Ba4InAs3Te (Cmmm) by r2SCAN+rVV10 -> bulk modulus B_0 36 GPa
hexagonal antiperovskite Ba3SbN (P63/mmc), (11-20) surface by r2SCAN -> surface energy σ 0.57 J/m^2
Al3SbP2 (Cmc21) by r2SCAN+rVV10 -> formation energy -0.53 eV per atom
Li12CuZn16Sb4S32 (P2), no spin by r2SCAN -> formation energy -0.92 eV per atom
KLaTe2 (R-3m) by r2SCAN+rVV10 -> crystal density 4.69 g/cm^3, energy of cohesion 4.28 eV per atom
α-GaGeTe by HSE06 -> theoretical E_gap 0.89 eV
Zr2AlN MAX phase, compare: mixture by PBEsol -> volume calculated with the PBEsol functional 16.08 Å³ per atom, E_form at the PBEsol level -1.204 eV per atom
Li11CuMo6O24(10-1) slab (P1) by r2SCAN -> surface energy σ 0.44 J/m^2
Mg3Zr4N7 (C2/m) by r2SCAN -> shear modulus G 152 GPa, Young modulus 368 GPa
GaAl2RhO6 (R3) by HSE06 -> atomic volume 9.3 Å³ per atom
Mn3Fe8Si5 (Pm-3m) by r2SCAN -> bulk modulus B_0 236 GPa
Zr2Si(211) slab (I4/mcm) by r2SCAN -> surface energy σ 2.07 J/m^2